Simulation summary

At the hybrid DFT (HSE06) level, the Ca-Pd-In compound Ca$_{2}$Pd$_{3}$In (R$\bar{3}$m) shows a volume of 20.6 Å³ per atom.

According to rigid-ion Morse (force field), ordered Mg$_{0.8}$Zn$_{0.2}$O (R$\bar{3}$m) (ε$_{biax}$ = -0.8% in the (0001) plane) has a volume of 9.3 Å³ per atom.